DFT results

BEEF-vdW predicts that an indium-on-aluminum substitution in MoCuAl4 (I4/mmm, No. 139) (1 of 16 replaced) has a N(E) within ~0.4 eV of E_F of 0.185 states/eV per atom.

PBEsol gives Sn4SeS4 (I4/m, No. 87) a N(E) within ~0.4 eV of E_F of 0.397 states/eV per atom and a ΔE_mix vs. I4/m Sn4S5 and I4/m Sn4Se5 of -0.620 meV atom⁻¹.

PBEsol predicts that Sr2ScZrO6 (C2/m) has a N(E) within ~0.4 eV of E_F of 0.872 states/eV per atom.

HSE03 gives Ni substituting for Pt (site 3 of 5) in Pt7Cu5 (C2) (1 in 21) a N(E) within ~0.4 eV of E_F of 0.648 states/eV per atom.